Computed values

DFT-LDA predicts that In₂Ga₂AsSb₃ (Pm) (-2% biaxial strain in the (100) plane) has an atomic volume of 28.4 Å³ per atom. DFT (PBEsol) predicts that ZnSn₃O₄ (Cmmm) has a ΔEf of -0.92 eV per atom. SevenNet-0 (machine-learned potential) gives TiCa₆O₈ (Fm-3m) a ΔEf of -3.04 eV per atom. DFT (PBEsol) predicts that PbGa (C2/m) has an average distance from the Ga site to its 11 nearest neighbors of 3.175 Å. LAK predicts that A15 IrTi₃ has a density of states within about 0.2 eV of the Fermi energy of 1.155 states/eV per atom. LAK predicts that Ti₃NbSi₃Ge (Pm) (+2% uniaxial strain along [100]) has a density of states within about 0.2 eV of the Fermi energy of 0.528 states/eV per atom. MACE-MPA-0 (machine-learned potential) predicts that gallium antimonide (+4.5% biaxial strain in the (001) plane) has a strain energy of 22.70 meV per atom and an average in-plane normal stress (+ tensile, − compressive) of 2.619 GPa. PBE+U predicts that In₂Zn₂Co₂O₇ (P6₃/mmc) has a cell length a of 3.444 Å and a cell length c of 33.29 Å. PET-MAD-S 1.6 (machine-learned potential) predicts that AuRb₅Se₃ (P-62m) (remark: without LO-TO splitting) has a top zone-centre optical mode of 155 cm^-1. DFT-LDA gives ordered Ga₀.₇₅Al₀.₂₅Sb (Amm2) (+2% uniaxial strain along [010]) a cell length a of 4.300 Å, a b lattice parameter of 8.769 Å, a cell length c of 12.02 Å, a theoretical density of 5.300 g/cm³, a ⟨dNN⟩ of 2.633 Å and a minimum first-shell distance around Ga of 2.629 Å. DFT (PBE) predicts that WZnSr₂S₆ (Fm-3m) has a theoretical density of 4.581 g/cm³, a ⟨dNN⟩ of 2.589 Å, a cell length a of 9.635 Å and an average distance from the Zn site to its 6 nearest neighbors of 2.441 Å. r2SCAN meta-GGA gives RhHfGe (P-62m) (-2% biaxial strain in the (0001) plane) (remark: doubtful) a strain energy of 10.50 meV per atom. DFT (PBEsol) gives NbLaBa₂O₆ (C2/m) (-3.6% biaxial strain in the (001) plane) (remark: without LO-TO splitting) a top zone-centre optical mode of 771 cm^-1. DFT (PBEsol) gives KH₂PO₃S (Cm) (+1% biaxial strain in the (010) plane) a strain energy of 0.103 meV per atom and an average in-plane normal stress (+ tensile, − compressive) of 0.376 GPa. DFT (PBEsol) gives Ge2SSe (R-3m) a C44 of 73.31 GPa, a Poisson's ratio (Voigt–Reuss–Hill average) of 0.203, an aggregate compressional wave velocity VP of 5.116 km/s, a polycrystalline transverse sound velocity of 3.125 km/s and an elastic Debye temperature θD of 377.0 K. DFT (PBEsol) predicts that Zr2MoNb2N5 (R3m) has a theoretical density of 8.177 g/cm³, a ⟨dNN⟩ of 2.200 Å, a cell length a of 3.144 Å, a cell length c of 38.01 Å and an average distance from the Mo site to its 6 nearest neighbors of 2.180 Å.